Simulation summary

Within LDA, Ni5PbGe [No. 123] is found to have a mean density of states in a window of roughly ±0.2 eV centred on EF of 0.231 states/eV per atom.

Within rev-vdW-DF2, NbSn2Se4Te2 [No. 156] is found to have a mean density of states in a window of roughly ±0.2 eV centred on EF of 0.445 states/eV per atom.

V5S2 [No. 139] was studied in HSE06+D3(BJ), where its mean density of states in a window of roughly ±0.2 eV centred on EF equals 0.438 states/eV per atom.

Ru2NiSn3 [Cmmm] (on the lattice of Fe2NiSn3) was studied in GGA-PBEsol, where its mean density of states in a window of roughly ±0.2 eV centred on EF equals 0.784 states/eV per atom, its G_VRH equals 76.78 GPa, its E_VRH equals 206.6 GPa, its largest atomic spin magnetic moment equals 0.411 Bohr magnetons, its ν_VRH equals 0.345 and its longitudinal wave velocity of the polycrystalline aggregate equals 5.678 km/s.

Within r²SCAN, MgTa4InC2 [No. 187] (constrained to the MgZr4InC2 lattice) is found to have a mean density of states in a window of roughly ±0.2 eV centred on EF of 0.433 states/eV per atom.

Hf2ZrN2 [R3m] was studied in r²SCAN, where its mean density of states in a window of roughly ±0.2 eV centred on EF equals 0.298 states/eV per atom.

BaBiN3 [No. 221] was studied in r²SCAN, where its mean density of states in a window of roughly ±0.2 eV centred on EF equals 1.106 states/eV per atom, its G_VRH equals 35.59 GPa, its E_VRH equals 95.21 GPa, its C11 equals 216.5 GPa, its C12 equals 38.32 GPa and its C44 equals 17.11 GPa.

Within GGA-PBEsol, A15 V3Au ([001] axis strained uniaxially by +0.5%) is found to have a mean density of states in a window of roughly ±0.2 eV centred on EF of 1.763 states/eV per atom, a strain energy of 0.299 meV/atom and a uniaxial stress (tension positive) of 1.509 GPa.

Co2NiPt2 [No. 160] (constrained to the Co2NiAl2 lattice) was studied in LDA, where its mean density of states in a window of roughly ±0.2 eV centred on EF equals 1.897 states/eV per atom, its spin polarisation of the electronic states near the Fermi level equals -53.75 % and its largest atomic spin magnetic moment equals 1.657 Bohr magnetons.

Ca2WInO6 [No. 225] (pressurized to 4 GPa) was studied in GGA-PBEsol (remark: doubtful: the average over energy may be far from the value at the Fermi level itself, and can even change the other way), where its mean density of states in a window of roughly ±0.2 eV centred on EF equals 0.698 states/eV per atom.

Zr4NiCu [No. 97] was studied in GGA-PBEsol, where its mean density of states in a window of roughly ±0.2 eV centred on EF equals 1.037 states/eV per atom.

Within TPSS, Sc3CoCu2 [No. 123] (constrained to the Sc3CoAu2 lattice) is found to have a mean density of states in a window of roughly ±0.2 eV centred on EF of 0.881 states/eV per atom and a largest atomic spin magnetic moment of 0.000 Bohr magnetons.

CsPtF6 [No. 166] ([1-100] axis strained uniaxially by -3%) was studied in r²SCAN (remark: doubtful: the cells may differ in a second way, such as a distortion that only some of them made, so their differences needn't come from the stated change), where its mean density of states in a window of roughly ±0.2 eV centred on EF equals 1.593 states/eV per atom, its strain energy equals 1.691 meV/atom and its uniaxial stress (tension positive) equals -0.786 GPa.

Within WC, Fe2Si [No. 164] ([0001] axis strained uniaxially by +1.6%) is found to have a mean density of states in a window of roughly ±0.2 eV centred on EF of 0.580 states/eV per atom, a spin polarisation of the electronic states near the Fermi level of 56.08 % and a largest atomic spin magnetic moment of 2.530 Bohr magnetons.

Within r2SCAN+D3(BJ), Pd3SeS3Te2 [No. 156] (constrained to the Pt3SeS3Te2 lattice) is found to have a mean density of states in a window of roughly ±0.2 eV centred on EF of 0.409 states/eV per atom.

Within GGA-PBEsol, Pt2CoNiAl6 [Pm] is found to have a mean density of states in a window of roughly ±0.2 eV centred on EF of 0.315 states/eV per atom.

Within optB86b-vdW, Ta4Ga3Al [No. 25] is found to have a mean density of states in a window of roughly ±0.2 eV centred on EF of 0.235 states/eV per atom.

Within GGA-PBEsol, WCu3 [No. 225] (-2.4% (001) biaxial strain) (remark: doubtful: the average over energy may be far from the value at the Fermi level itself, and can even change the other way) is found to have a mean density of states in a window of roughly ±0.2 eV centred on EF of 0.573 states/eV per atom.

Pd2Fe3Co2 [No. 44] was studied in GGA-PBEsol, where its mean density of states in a window of roughly ±0.2 eV centred on EF equals 0.756 states/eV per atom, its spin polarisation of the electronic states near the Fermi level equals -61.78 % and its largest atomic spin magnetic moment equals 2.805 Bohr magnetons.

Within MS-PBEl, ScTa2Al4 [No. 139] is found to have a mean density of states in a window of roughly ±0.2 eV centred on EF of 0.388 states/eV per atom.

Within PBEsol+SOC, Hf2VS6 [No. 148] (-3% (0001) biaxial strain) is found to have a mean density of states in a window of roughly ±0.2 eV centred on EF of 0.453 states/eV per atom, a largest atomic spin magnetic moment of 0.964 Bohr magnetons and a largest single-atom μ_orb (magnitude) of 0.010 Bohr magnetons.

SrPtAg4 [P-6m2] was studied in TM, where its mean density of states in a window of roughly ±0.2 eV centred on EF equals 0.307 states/eV per atom.

MoIr [No. 221] was studied in r²SCAN, where its mean density of states in a window of roughly ±0.2 eV centred on EF equals 1.852 states/eV per atom, its ⟨vF⟩ equals 4.167 10⁵ m/s and its E − E(Pmma) equals 692.8 meV/atom.

WIn8 [No. 139] was studied in SG4, where its mean density of states in a window of roughly ±0.2 eV centred on EF equals 0.620 states/eV per atom.

Within HSE, Mg4IrCu3 [No. 123] is found to have a mean density of states in a window of roughly ±0.2 eV centred on EF of 0.306 states/eV per atom.

Within AM05, Ru3CoPtNi [No. 99] is found to have a mean density of states in a window of roughly ±0.2 eV centred on EF of 1.354 states/eV per atom, a spin polarisation of the electronic states near the Fermi level of -2.84 % and a largest atomic spin magnetic moment of 0.883 Bohr magnetons.

Ti2SnSe6 [P-31m] (on the lattice of Hf2SnSe6) was studied in LDA, where its mean density of states in a window of roughly ±0.2 eV centred on EF equals 0.454 states/eV per atom.

NaTiHfTe4 [No. 8] was studied in LDA, where its mean density of states in a window of roughly ±0.2 eV centred on EF equals 0.691 states/eV per atom.

Within LDA, Nb3Ru [Pm-3n] is found to have a mean density of states in a window of roughly ±0.2 eV centred on EF of 0.733 states/eV per atom.

Within GGA-PBEsol, hexagonal ZrO [No. 189] is found to have a mean density of states in a window of roughly ±0.2 eV centred on EF of 0.053 states/eV per atom, a G_VRH of 124.2 GPa, an E_VRH of 312.3 GPa, a C11 of 357.0 GPa, a C12 of 109.1 GPa and a C13 of 158.8 GPa.

Within LDA, U3Fe2NiAl3 [No. 189] is found to have a mean density of states in a window of roughly ±0.2 eV centred on EF of 1.764 states/eV per atom, a spin polarisation of the electronic states near the Fermi level of 45.21 % and a largest atomic spin magnetic moment of 0.996 Bohr magnetons.

AgAu2CuIn2 [P3m1] was studied in OFR2, where its mean density of states in a window of roughly ±0.2 eV centred on EF equals 0.256 states/eV per atom.